Li4MoO4 (Cmcm) / r2SCAN / calculated band gap Eg 1.05 eV
FeSc₂TiO₅N (No. 187) / r2SCAN+U / calculated band gap Eg 1.62 eV
Ba2Ni2O5 (R-3m) / r2SCAN+U / calculated band gap Eg 1.65 eV
La₂CuSiN₄ (No. 2) / r2SCAN / calculated band gap Eg 0.00 eV